Computed values

With r2SCAN meta-GGA, we obtain for cubic V6Ni16Si7 (#225) a vibrational free energy F_vib at T = 50 K of 45 meV atom⁻¹, a vibrational free energy F_vib at T = 100 K of 43 meV atom⁻¹, a vibrational free energy F_vib at T = 200 K of 31 meV atom⁻¹, a vibrational free energy F_vib at T = 298 K of 10 meV atom⁻¹, a vibrational free energy F_vib at T = 600 K of -96 meV atom⁻¹ and a vibrational free energy F_vib at T = 1000 K of -295 meV atom⁻¹.
Calculations on orthorhombic MgGaF5 (#19) with r2SCAN meta-GGA yield a vibrational free energy F_vib at T = 50 K of 59 meV atom⁻¹, a vibrational free energy F_vib at T = 100 K of 57 meV atom⁻¹, a vibrational free energy F_vib at T = 200 K of 48 meV atom⁻¹, a vibrational free energy F_vib at T = 298 K of 31 meV atom⁻¹, a vibrational free energy F_vib at T = 600 K of -61 meV atom⁻¹ and a vibrational free energy F_vib at T = 1000 K of -238 meV atom⁻¹.
With r2SCAN+U, we obtain for monoclinic AuCr3O8 (#12) a vibrational free energy F_vib at T = 50 K of 74 meV atom⁻¹, a vibrational free energy F_vib at T = 100 K of 72 meV atom⁻¹, a vibrational free energy F_vib at T = 200 K of 60 meV atom⁻¹, a vibrational free energy F_vib at T = 298 K of 42 meV atom⁻¹, a vibrational free energy F_vib at T = 600 K of -49 meV atom⁻¹ and a vibrational free energy F_vib at T = 1000 K of -223 meV atom⁻¹.
Calculations on hexagonal lutetium scandate (LuScO3) (#185) with r2SCAN meta-GGA yield a vibrational free energy F_vib at T = 50 K of 64 meV atom⁻¹, a vibrational free energy F_vib at T = 100 K of 62 meV atom⁻¹, a vibrational free energy F_vib at T = 200 K of 53 meV atom⁻¹, a vibrational free energy F_vib at T = 298 K of 37 meV atom⁻¹, a vibrational free energy F_vib at T = 600 K of -50 meV atom⁻¹ and a vibrational free energy F_vib at T = 1000 K of -222 meV atom⁻¹.
With r2SCAN+rVV10, we obtain for trigonal HfZr2Se6 (#164) a vibrational free energy F_vib at T = 50 K of 26 meV atom⁻¹, a vibrational free energy F_vib at T = 100 K of 22 meV atom⁻¹, a vibrational free energy F_vib at T = 200 K of 1 meV atom⁻¹, a vibrational free energy F_vib at T = 298 K of -32 meV atom⁻¹, a vibrational free energy F_vib at T = 600 K of -176 meV atom⁻¹ and a vibrational free energy F_vib at T = 1000 K of -426 meV atom⁻¹.
With r2SCAN+rVV10, we obtain for hexagonal BaSb (#187) a vibrational free energy F_vib at T = 50 K of 14 meV atom⁻¹, a vibrational free energy F_vib at T = 100 K of 5 meV atom⁻¹, a vibrational free energy F_vib at T = 200 K of -28 meV atom⁻¹, a vibrational free energy F_vib at T = 298 K of -73 meV atom⁻¹, a vibrational free energy F_vib at T = 600 K of -256 meV atom⁻¹ and a vibrational free energy F_vib at T = 1000 K of -559 meV atom⁻¹.
With r2SCAN meta-GGA, we obtain for tetragonal Zn2SeS (#115) a vibrational free energy F_vib at T = 50 K of 33 meV atom⁻¹, a vibrational free energy F_vib at T = 100 K of 30 meV atom⁻¹, a vibrational free energy F_vib at T = 200 K of 11 meV atom⁻¹, a vibrational free energy F_vib at T = 298 K of -18 meV atom⁻¹, a vibrational free energy F_vib at T = 600 K of -149 meV atom⁻¹ and a vibrational free energy F_vib at T = 1000 K of -382 meV atom⁻¹.
Calculations on quadruple perovskite GdCu3Fe4O12 with r2SCAN+U yield a vibrational free energy F_vib at T = 50 K of 67 meV atom⁻¹, a vibrational free energy F_vib at T = 100 K of 66 meV atom⁻¹, a vibrational free energy F_vib at T = 200 K of 58 meV atom⁻¹, a vibrational free energy F_vib at T = 298 K of 43 meV atom⁻¹, a vibrational free energy F_vib at T = 600 K of -38 meV atom⁻¹ and a vibrational free energy F_vib at T = 1000 K of -202 meV atom⁻¹.
Calculations on MgMoO4·H2O (P-1) with r2SCAN meta-GGA yield a vibrational free energy F_vib at T = 50 K of 126 meV atom⁻¹, a vibrational free energy F_vib at T = 100 K of 124 meV atom⁻¹, a vibrational free energy F_vib at T = 200 K of 116 meV atom⁻¹, a vibrational free energy F_vib at T = 298 K of 102 meV atom⁻¹, a vibrational free energy F_vib at T = 600 K of 26 meV atom⁻¹ and a vibrational free energy F_vib at T = 1000 K of -123 meV atom⁻¹.
With r2SCAN+U, we obtain for monoclinic Ba2Ni(OH)6 (#14) a vibrational free energy F_vib at T = 50 K of 151 meV atom⁻¹, a vibrational free energy F_vib at T = 100 K of 150 meV atom⁻¹, a vibrational free energy F_vib at T = 200 K of 140 meV atom⁻¹, a vibrational free energy F_vib at T = 298 K of 124 meV atom⁻¹, a vibrational free energy F_vib at T = 600 K of 45 meV atom⁻¹ and a vibrational free energy F_vib at T = 1000 K of -108 meV atom⁻¹.
Calculations on Ag2In2SeS3 (C2) with r2SCAN+rVV10 yield a vibrational free energy F_vib at T = 50 K of 28 meV atom⁻¹, a vibrational free energy F_vib at T = 100 K of 21 meV atom⁻¹, a vibrational free energy F_vib at T = 200 K of -4 meV atom⁻¹, a vibrational free energy F_vib at T = 298 K of -40 meV atom⁻¹, a vibrational free energy F_vib at T = 600 K of -193 meV atom⁻¹ and a vibrational free energy F_vib at T = 1000 K of -455 meV atom⁻¹.
Calculations on rhombohedral Au3SbS3 (#161) with r2SCAN meta-GGA yield a vibrational free energy F_vib at T = 50 K of 29 meV atom⁻¹, a vibrational free energy F_vib at T = 100 K of 22 meV atom⁻¹, a vibrational free energy F_vib at T = 200 K of -5 meV atom⁻¹, a vibrational free energy F_vib at T = 298 K of -41 meV atom⁻¹, a vibrational free energy F_vib at T = 600 K of -197 meV atom⁻¹ and a vibrational free energy F_vib at T = 1000 K of -462 meV atom⁻¹.
Calculations on orthorhombic Ca2ZrO4 (#55) with r2SCAN meta-GGA yield a vibrational free energy F_vib at T = 50 K of 61 meV atom⁻¹, a vibrational free energy F_vib at T = 100 K of 60 meV atom⁻¹, a vibrational free energy F_vib at T = 200 K of 52 meV atom⁻¹, a vibrational free energy F_vib at T = 298 K of 36 meV atom⁻¹, a vibrational free energy F_vib at T = 600 K of -49 meV atom⁻¹ and a vibrational free energy F_vib at T = 1000 K of -219 meV atom⁻¹.
Calculations on Ca3V2O3S4 (P63) with r2SCAN meta-GGA yield a vibrational free energy F_vib at T = 50 K of 50 meV atom⁻¹, a vibrational free energy F_vib at T = 100 K of 48 meV atom⁻¹, a vibrational free energy F_vib at T = 200 K of 34 meV atom⁻¹, a vibrational free energy F_vib at T = 298 K of 12 meV atom⁻¹, a vibrational free energy F_vib at T = 600 K of -97 meV atom⁻¹ and a vibrational free energy F_vib at T = 1000 K of -298 meV atom⁻¹.
Calculations on tetragonal Ba2Ca2Sb2O (#139) with r2SCAN+rVV10 yield a vibrational free energy F_vib at T = 50 K of 25 meV atom⁻¹, a vibrational free energy F_vib at T = 100 K of 20 meV atom⁻¹, a vibrational free energy F_vib at T = 200 K of -3 meV atom⁻¹, a vibrational free energy F_vib at T = 298 K of -38 meV atom⁻¹, a vibrational free energy F_vib at T = 600 K of -188 meV atom⁻¹ and a vibrational free energy F_vib at T = 1000 K of -447 meV atom⁻¹.
With r2SCAN+rVV10, we obtain for cubic Y2MnSe4 (#227) a vibrational free energy F_vib at T = 50 K of 25 meV atom⁻¹, a vibrational free energy F_vib at T = 100 K of 21 meV atom⁻¹, a vibrational free energy F_vib at T = 200 K of -2 meV atom⁻¹, a vibrational free energy F_vib at T = 298 K of -36 meV atom⁻¹, a vibrational free energy F_vib at T = 600 K of -183 meV atom⁻¹ and a vibrational free energy F_vib at T = 1000 K of -438 meV atom⁻¹.
With r2SCAN meta-GGA, we obtain for SrZn(OH)4·H2O (P-1) a vibrational free energy F_vib at T = 50 K of 172 meV atom⁻¹, a vibrational free energy F_vib at T = 100 K of 171 meV atom⁻¹, a vibrational free energy F_vib at T = 200 K of 163 meV atom⁻¹, a vibrational free energy F_vib at T = 298 K of 149 meV atom⁻¹, a vibrational free energy F_vib at T = 600 K of 79 meV atom⁻¹ and a vibrational free energy F_vib at T = 1000 K of -57 meV atom⁻¹.
Calculations on monoclinic yttrium calcium oxyborate (Ca4YO(BO3)3) (#8) with r2SCAN meta-GGA yield a vibrational free energy F_vib at T = 50 K of 87 meV atom⁻¹, a vibrational free energy F_vib at T = 100 K of 85 meV atom⁻¹, a vibrational free energy F_vib at T = 200 K of 77 meV atom⁻¹, a vibrational free energy F_vib at T = 298 K of 62 meV atom⁻¹, a vibrational free energy F_vib at T = 600 K of -16 meV atom⁻¹ and a vibrational free energy F_vib at T = 1000 K of -171 meV atom⁻¹.
Calculations on rhombohedral CaGa2As2O7 (#155) with r2SCAN meta-GGA yield a vibrational free energy F_vib at T = 50 K of 66 meV atom⁻¹, a vibrational free energy F_vib at T = 100 K of 63 meV atom⁻¹, a vibrational free energy F_vib at T = 200 K of 52 meV atom⁻¹, a vibrational free energy F_vib at T = 298 K of 33 meV atom⁻¹, a vibrational free energy F_vib at T = 600 K of -62 meV atom⁻¹ and a vibrational free energy F_vib at T = 1000 K of -243 meV atom⁻¹.
With r2SCAN+rVV10, we obtain for Sr3TaAs3O (Pnma) a vibrational free energy F_vib at T = 50 K of 32 meV atom⁻¹, a vibrational free energy F_vib at T = 100 K of 27 meV atom⁻¹, a vibrational free energy F_vib at T = 200 K of 5 meV atom⁻¹, a vibrational free energy F_vib at T = 298 K of -27 meV atom⁻¹, a vibrational free energy F_vib at T = 600 K of -168 meV atom⁻¹ and a vibrational free energy F_vib at T = 1000 K of -413 meV atom⁻¹.
Calculations on triclinic C12H26Cl2N2O2 (#2) with r2SCAN+rVV10 yield a vibrational free energy F_vib at T = 50 K of 242 meV atom⁻¹, a vibrational free energy F_vib at T = 100 K of 241 meV atom⁻¹, a vibrational free energy F_vib at T = 200 K of 236 meV atom⁻¹, a vibrational free energy F_vib at T = 298 K of 229 meV atom⁻¹, a vibrational free energy F_vib at T = 600 K of 189 meV atom⁻¹ and a vibrational free energy F_vib at T = 1000 K of 105 meV atom⁻¹.
With r2SCAN meta-GGA, we obtain for cubic ZnBe3Te4 (#215) a vibrational free energy F_vib at T = 50 K of 43 meV atom⁻¹, a vibrational free energy F_vib at T = 100 K of 39 meV atom⁻¹, a vibrational free energy F_vib at T = 200 K of 22 meV atom⁻¹, a vibrational free energy F_vib at T = 298 K of -4 meV atom⁻¹, a vibrational free energy F_vib at T = 600 K of -126 meV atom⁻¹ and a vibrational free energy F_vib at T = 1000 K of -345 meV atom⁻¹.
With r2SCAN meta-GGA, we obtain for YAgO3 (Pbcm) a vibrational free energy F_vib at T = 50 K of 60 meV atom⁻¹, a vibrational free energy F_vib at T = 100 K of 58 meV atom⁻¹, a vibrational free energy F_vib at T = 200 K of 48 meV atom⁻¹, a vibrational free energy F_vib at T = 298 K of 29 meV atom⁻¹, a vibrational free energy F_vib at T = 600 K of -65 meV atom⁻¹ and a vibrational free energy F_vib at T = 1000 K of -245 meV atom⁻¹.
With r2SCAN meta-GGA, we obtain for orthorhombic MnCo6Al5 (#65) a vibrational free energy F_vib at T = 50 K of 50 meV atom⁻¹, a vibrational free energy F_vib at T = 100 K of 49 meV atom⁻¹, a vibrational free energy F_vib at T = 200 K of 40 meV atom⁻¹, a vibrational free energy F_vib at T = 298 K of 22 meV atom⁻¹, a vibrational free energy F_vib at T = 600 K of -74 meV atom⁻¹ and a vibrational free energy F_vib at T = 1000 K of -258 meV atom⁻¹.
With r2SCAN+U, we obtain for Ba7Fe(BO3)6 (R-3) a vibrational free energy F_vib at T = 50 K of 79 meV atom⁻¹, a vibrational free energy F_vib at T = 100 K of 76 meV atom⁻¹, a vibrational free energy F_vib at T = 200 K of 64 meV atom⁻¹, a vibrational free energy F_vib at T = 298 K of 44 meV atom⁻¹, a vibrational free energy F_vib at T = 600 K of -51 meV atom⁻¹ and a vibrational free energy F_vib at T = 1000 K of -228 meV atom⁻¹.
Calculations on orthorhombic LaSb3O9 (#63) with r2SCAN meta-GGA yield a vibrational free energy F_vib at T = 50 K of 71 meV atom⁻¹, a vibrational free energy F_vib at T = 100 K of 70 meV atom⁻¹, a vibrational free energy F_vib at T = 200 K of 62 meV atom⁻¹, a vibrational free energy F_vib at T = 298 K of 46 meV atom⁻¹, a vibrational free energy F_vib at T = 600 K of -36 meV atom⁻¹ and a vibrational free energy F_vib at T = 1000 K of -200 meV atom⁻¹.
Calculations on Ba2GeTe2S2 (P21/m) with r2SCAN+rVV10 yield a vibrational free energy F_vib at T = 50 K of 25 meV atom⁻¹, a vibrational free energy F_vib at T = 100 K of 18 meV atom⁻¹, a vibrational free energy F_vib at T = 200 K of -9 meV atom⁻¹, a vibrational free energy F_vib at T = 298 K of -46 meV atom⁻¹, a vibrational free energy F_vib at T = 600 K of -205 meV atom⁻¹ and a vibrational free energy F_vib at T = 1000 K of -475 meV atom⁻¹.
Calculations on ZnSnF6 (R-3) with r2SCAN meta-GGA yield a vibrational free energy F_vib at T = 50 K of 52 meV atom⁻¹, a vibrational free energy F_vib at T = 100 K of 49 meV atom⁻¹, a vibrational free energy F_vib at T = 200 K of 37 meV atom⁻¹, a vibrational free energy F_vib at T = 298 K of 15 meV atom⁻¹, a vibrational free energy F_vib at T = 600 K of -89 meV atom⁻¹ and a vibrational free energy F_vib at T = 1000 K of -285 meV atom⁻¹.
With r2SCAN+U, we obtain for tetragonal MgMn(SeO4)2 (#119) a vibrational free energy F_vib at T = 50 K of 71 meV atom⁻¹, a vibrational free energy F_vib at T = 100 K of 69 meV atom⁻¹, a vibrational free energy F_vib at T = 200 K of 59 meV atom⁻¹, a vibrational free energy F_vib at T = 298 K of 41 meV atom⁻¹, a vibrational free energy F_vib at T = 600 K of -48 meV atom⁻¹ and a vibrational free energy F_vib at T = 1000 K of -221 meV atom⁻¹.
Calculations on monoclinic Ca5MnO6 (#12) with r2SCAN+U yield a vibrational free energy F_vib at T = 50 K of 54 meV atom⁻¹, a vibrational free energy F_vib at T = 100 K of 53 meV atom⁻¹, a vibrational free energy F_vib at T = 200 K of 44 meV atom⁻¹, a vibrational free energy F_vib at T = 298 K of 27 meV atom⁻¹, a vibrational free energy F_vib at T = 600 K of -65 meV atom⁻¹ and a vibrational free energy F_vib at T = 1000 K of -244 meV atom⁻¹.
Calculations on triclinic Gd4Zr3O12 (#1) with r2SCAN meta-GGA yield a vibrational free energy F_vib at T = 50 K of 60 meV atom⁻¹, a vibrational free energy F_vib at T = 100 K of 58 meV atom⁻¹, a vibrational free energy F_vib at T = 200 K of 49 meV atom⁻¹, a vibrational free energy F_vib at T = 298 K of 31 meV atom⁻¹, a vibrational free energy F_vib at T = 600 K of -61 meV atom⁻¹ and a vibrational free energy F_vib at T = 1000 K of -239 meV atom⁻¹.
Calculations on NaCl-type lithium iodide with r2SCAN+rVV10 yield a vibrational free energy F_vib at T = 50 K of 22 meV atom⁻¹, a vibrational free energy F_vib at T = 100 K of 16 meV atom⁻¹, a vibrational free energy F_vib at T = 200 K of -11 meV atom⁻¹, a vibrational free energy F_vib at T = 298 K of -49 meV atom⁻¹, a vibrational free energy F_vib at T = 600 K of -210 meV atom⁻¹ and a vibrational free energy F_vib at T = 1000 K of -483 meV atom⁻¹.